Computed values

When the etch step (*O)2Si(OH)2 + HCl(g) → (*O)2SiCl(OH) + H2O(g) (HCl replacing OH) on a-SiO2, surface OH number density = 4.1 per nm² (initial first coordination shell of one Si: four O neighbors at 1.60, 1.63, 1.64, 1.64 Å, in-plane cell area 1.45 nm²) is calculated with RPBE//r2SCAN+rVV10 (remark: not checked against measurements; one patch of a glass that a learned potential made; one site of one small amorphous model; the surface is metastable, as it has a lower form), the ΔE_ads before reaction (negative if bound) is 0.02 eV, the ΔEr from isolated reactants to desorbed products is 0.32 eV, the reaction energy from the separated reactants to the adsorbed products, before desorption is 0.96 eV and the reaction energy of the product desorption step is -0.64 eV.
When the Cu_Ga defect in zinc-blende GaP (space group F-43m, No. 216) is calculated with DD-RSH-CAM (remark: may be too deep; this method missed its lab check on levels), the zero-phonon transition energy for hole capture by the q = -2 defect is 1.26 eV, the relaxation energy E_rel (hole capture, initial charge -2) is 0.22 eV, the mean phonon energy ħω for hole capture at q = -2 is 32 meV, the Huang–Rhys factor S (lower bound, hole capture, q = -2) is 7.1, the classical activation energy for non-radiative capture of a hole by the defect with charge -2 is 1.20 eV and the PL peak position for radiative hole capture by the -2 charge state is 1.03 eV.
When the (F_C + V_Si) complex in 4H-SiC (4H polytype, charge -2, spin 1/2, on the hexagonal site of Si and the quasi-cubic site of C, about C1 symmetry, nucleus: C with 3 Si at 1.78 to 1.79 Å, 3.35 Å from the atom with the most spin) is calculated with DD-PBE0 on HSE06 geometries, the carbon-13 contact hyperfine coupling is 22.9 MHz, the dipolar part of the ¹³C hyperfine interaction, (A∥ − A_iso)/2 is 6.51 MHz and the N↑ − N↓ in the atom's Voronoi cell is 0.070 electrons.
We ran ωB97M-V/SMD//B3LYP-D4 with 12 explicit outer waters on aqueous [Cu(C6H5O2)(H2O)3]⁺ (square pyramidal, doublet, ligand bound by 1 phenolic O and 1 phenolic OH, protonated at coordinated phenolic O; ligand, in any protonation state: catecholate) (remark: a structure keeps a stray imaginary mode) and found that its total outer-water charge (IAO) is 0.40 e.
We ran RPBE on r2SCAN geometries on the Cu_Nb defect in Nb4N3 (space group I4/mmm, No. 139) (lowest-energy inequivalent site) (remark: not checked against measurements) and found that its Cu impurity formation energy, referenced to bulk Cu and bulk Nb is 2.24 eV.
When the (C_O + V_O) complex in ferroelectric orthorhombic HfO2 (charge -1, spin 1/2, on the O site with 3 Hf at a mean 2.10 Å and the O site with 4 Hf at a mean 2.18 Å, about C1 symmetry, nucleus: Hf with 6 O at 2.09 to 2.29 Å and 1 C at 2.13 Å, 6.33 Å from the atom with the most spin) is calculated with HSE06 (remark: hardly checked against measurements for such a metal; this charge is never the stable one; the electron may be partly the host's own; the orbital term is left out, and may be large; the isotropic part lacks core polarization), the Hf-177 isotropic HFCC is 44.9 MHz and the axial hyperfine constant b of hafnium-177 with A∥ = a + 2b is 1.52 MHz.
When a free-standing (0001) film of 2 cation layers cut from hexagonal (P-3m1) La2O3 (indices defined for lattice constants 3.9, 3.9, 6.1 Å, nothing adsorbed) is calculated with r2SCAN+rVV10 (remark: not checked against measurements), the mean nearest-neighbor cation–anion distance in cation layer 1 from the surface (two-face average) is 2.438 Å.
We ran binary-encounter-Bethe (BEB) theory on Hartree-Fock orbitals with an ωB97M-V threshold on gaseous BCl2(OSiMe3) (name: dichloro(trimethylsiloxy)borane) (remark: not checked against measurements) and found that its total electron ionization (EI) cross-section maximum is 20.1 Å² and its electron ionization (EI) cross-section peak energy is 75 eV.
We ran a collision-limit estimate on r2SCAN-D4//PBE0-D3(BJ) on the gas-phase reaction AlCl2(Me-amd) → AlCl2 + Me-amd (Me-amd: N,N'-dimethylacetamidinato) (remark: not checked against measurements) and found that its log₁₀ of the upper-bound high-pressure-limit rate coefficient in s⁻¹ at 200 °C is -34.2, its log₁₀ of the upper-bound high-pressure-limit rate coefficient in s⁻¹ at 300 °C is -24.7 and its log₁₀ of the upper-bound high-pressure-limit rate coefficient in s⁻¹ at 400 °C is -18.1.
We ran optB88-vdW//rev-vdW-DF2 on the reaction AlH(N(CH3)3)* → AlH* + N(CH3)3* on Al-terminated Al3Ti(110) (remark: the same calculation in rev-vdW-DF2 missed its lab check) and found that its Ea from the adsorbed reactant is 0.49 eV.
We ran PBEsol on Pd5Pb3 (space group C2/c, No. 15) (r2SCAN-optimized geometry, lattice parameters a > b > c) and found that its vF (Fermi-surface average) is 3.85 ×10⁵ m/s.
When the third transition state in the aqueous cleavage of the Ge-O bond of GeF3-OGe(OH)3 (a cluster model of GeO2) by HCl (3 further explicit waters, etchant at 1 mol/L, its parts already together, associative path; at this point: H transfer) is calculated with ωB97M-V/SMD//B3LYP-D4, the Wiberg bond index of the Ge–O bond to the leaving group is 0.49, the IAO net charge q(Ge) of the central atom is 1.68 e and the net atomic charge of the leaving O from IAO population analysis is -0.84 e.
When I in place of one Al atom 1.1 Å below the Al-terminated Al3Ta(110) surface (I relaxes off the site) is calculated with rev-vdW-DF2 (remark: this method missed its lab check on pure metals; metastable, as the impurity lies lower away from the site), the I_Al defect formation energy with chemical potentials fixed by gas-phase HI minus ½ H2 for I and the elemental solid for Al is 1.59 eV and the segregation energy relative to the equivalent site 4.0 Å below the surface (negative if this site is favored) is -2.73 eV.
We ran r²SCAN on a Ga atom (bonded to 5 O at 1.88 to 1.94 Å) in a-In-Ga-O (cation ratio In:Ga = 1:1) (quenched structure 3, no defects) (remark: such values missed their lab check; a learned potential made the glass) and found that its ⁷¹Ga C_Q is 9.3 MHz and its asymmetry parameter of the nuclear quadrupole interaction is 0.16.
We ran rev-vdW-DF2 on OBO adsorbed on the Ir (211) facet and found that its net Bader charge of the adsorbate is -0.53 e, its work function shift on adsorption at 1 adsorbate per 1.09 nm² is 0.23 eV and its highest unscaled harmonic adsorbate frequency ω_max is 1726 1/cm.
We ran RPBE on r2SCAN+rVV10 geometries on one Ta atom on free-standing monolayer h-BN with a single B vacancy whose 3 rim atoms are replaced by O (remark: the same calculation in r2SCAN+rVV10 missed its lab check) and found that its adsorption energy at the most stable site, relative to the isolated atom (positive = bound) is 1.75 eV, its energy of the transition state for crossing the sheet, with the free atom as zero is 0.29 eV, its ΔE at the most stable site, relative to an adatom on the defect-free sheet is -1.65 eV and its transition-state energy for passing through the sheet, relative to an adatom on the pristine sheet is 0.39 eV.
When gaseous Rh(allyl)(CO)3 (name: (allyl)tricarbonylrhodium) is calculated with ωB97X-D3(BJ), the Hirshfeld atomic charge of Rh is 0.23 e, the q_Hirshfeld(allyl) is -0.10 e, the minimum Hirshfeld fragment charge of one carbonyl ligand is -0.05 e and the highest sum of the C and O Hirshfeld charges within one carbonyl ligand is -0.03 e.
When H interstitial near the Si(001) interface with Si2N2O (depth of 4.5 Å in amorphous Si2N2O from interface 2, 1 N neighbor(s) in charge state +1, 2 Si neighbor(s) in charge state -1) is calculated with HSE06 (remark: one site in one model; one charge is only metastable; its depth differs with its charge; this method missed its lab check; includes rebonding), the mass-weighted displacement ΔQ between charge states +1 and -1 is 8.5 amu^½ Å.
When perovskite-structured NdScO3 (space group Pnma, zero stress, pseudocubic axes with a ≤ b ≤ c) is calculated with PBEsol (remark: not checked against measurements), the average bond angle at the anions bridging octahedra is 145.2 degrees and the maximum deviation of the cell angles from 90° is 2.3 degrees.
When zinc blende AlN with Mg on 16.7% of the cation sites and Hf on 16.7% of the cation sites (stress-free, one quasi-random Al32Mg8Hf8N48 cell) is calculated with LDA (remark: not checked against measurements), the a-axis lattice parameter is 4.483 Å.
We ran r²SCAN on the Σ25 (430)[001] symmetric tilt grain boundary in diamond-cubic C and found that its nearest-neighbor C-C distance is 1.46 Å.
We ran r2SCAN+rVV10 on monolayer WS2 on a polar monolayer of α-In2Se3-type Ga2S3 (2×2 on √3×√3 cells, rotated by 30°, the polar layer strained to fit, the polar layer's dipole towards WS2, which lies on its fourfold side) (remark: not checked against measurements) and found that its valence band offset (VBO) of WS2 measured upward from the polar layer's valence band edge is -0.092 eV, its Ev of WS2 (vacuum level below the polar layer set to zero) is -7.366 eV, its CBO (WS2 CBM minus polar-layer CBM) is -0.286 eV and its WS2 conduction band edge position versus the vacuum level outside the polar layer's bottom surface is -5.463 eV.
We ran PBEsol + Boltzmann transport on Al5Mo (space group R-3c) (remark: the same calculation in r2SCAN missed its lab check) and found that its ρa(373 K), phonon-limited is 26.3 μΩ·cm, its electron-phonon resistivity at 373 K along [001] is 26.0 μΩ·cm and its phonon-limited electrical resistivity at 373 K, averaged over directions is 26.2 μΩ·cm.
When e + AlF3(pyridine) → AlF3⁻ + pyridine (dissociative attachment, gas phase) (py: pyridine) is calculated with B2GP-PLYP-D3(BJ)//ωB97X-D3(BJ) (remark: not checked against measurements), the 0 K thermochemical threshold energy is 0.95 eV.
We ran r2SCAN ΔSCF on an O atom (bonded to 2 Si at 1.60 to 1.63 Å with an angle of 148°; 4.4 Å into the amorphous SiO2 from the electrode's outer plane) in a stack of amorphous HfO2 and amorphous SiO2 between TiN(001) electrodes with 1.7 more O per nm² (remark: atoms' shifts narrowly missed their lab check; one small model of the interface; the shift's zero is unsure by a few tenths of an eV; includes this model's interface dipole) and found that its O 1s binding energy shift relative to the average in amorphous HfO2 at 3 to 5.5 Å from the metal is 1.84 eV.
When the As_Ga defect in ZnInGaO4 (space group R3m, No. 160) (ordered model, q = +2) is calculated with HSE06 (remark: its small supercell probably lowers the symmetry), the As-O bond length (3 nearest O atoms) is 1.76 Å, the As–O bond-stretching stiffness for each of the 3 O atoms closest to As is 16.5 eV/Å², the interatomic distance r(As–O) to the 4th closest O atom is 1.82 Å, the As–O stretching force constant for the 4th nearest O atom is 8.9 eV/Å², the interatomic distance r(As–O) to the 5th closest O atom is 1.84 Å and the As–O stretching force constant for the 5th nearest O atom is 8.2 eV/Å².
We ran ωB97M-V//PBE0-D3(BJ) on the gas-phase reaction ZnH(OtBu) → ZnH + OtBu (remark: not checked against measurements; unsure, as CCSD(T) disagrees) and found that its bond dissociation enthalpy, ΔH_298 is 371.3 kJ mol⁻¹, its ΔrG (298 K, 1 bar) is 326 kJ mol⁻¹, its ΔrG (500 K, 1 bar) is 294 kJ mol⁻¹ and its ΔrG (700 K, 1 bar) is 261 kJ mol⁻¹.
We ran PBE0-D3(BJ)//ωB97X-D3(BJ) on the reactant complex of the gas-phase reaction Al(CH3)3 + Si(OCH3)(OSiH3)3 → Al(CH3O)(CH3)2 + Si(CH3)(OSiH3)3 (singlet; second reactant: a molecular model of a methoxy group; surface modeled: silica) (remark: not checked against measurements) and found that its H − H(separated reactants) at 298 K is -75.1 kJ mol⁻¹.
When gaseous Zn(SiCl3)Cl (name: chloro(trichlorosilyl)zinc) is calculated with ωB97M-V without VV10//ωB97X-D3(BJ) (remark: not checked against measurements), the mean static electronic polarisability is 15.9 Å³.
When a cluster of 4 Sn atoms on the bare (0001) surface of α-Al2O3 (lowest-energy geometry found, no chemical reaction with the support) is calculated with r2SCAN+rVV10 (remark: this method missed its lab check; the flat form isn't level), the per-atom dissociation energy of the supported cluster into isolated adatoms is 1.09 eV, the energy required to detach a single atom from the cluster onto the bare surface as an isolated adatom is 1.43 eV, the per-atom atomization energy of the supported cluster, to free atoms and the bare surface is 3.00 eV and the reaction energy for dissociation into adsorbed fragments of 2 and 2 atoms is 2.13 eV.
When the reaction [CH3S]* + Ru(tmm)(CO)3 → [CH3S]Ru(tmm)(CO)2* + CO (Ru(tmm)(CO)3 = tricarbonyl(trimethylenemethane)ruthenium) at a full inhibitor layer of methanethiol (bound by MeSH → CH3S* + ½ H2; 6.1 per nm²), less one molecule per cell, on clean Cu(111) surface (1.48 nm² periodic slab model) is calculated with r2SCAN+rVV10 (remark: an unconfirmed saddle), the Ru–S distance between the reacting atoms in the transition state is 2.92 Å and the Ru–C distance between the reacting atoms in the transition state is 2.48 Å.
We ran rev-vdW-DF2 on W(CO)6 adsorbed on Ru(0001), with a quarter layer of O in hcp hollows (2×2) (coverage 0.99 per nm², intact) (remark: not checked against measurements; at best metastable, as a reacted form is lower in r2SCAN+rVV10) and found that its E_ads (negative for stable adsorption) is -2.49 eV.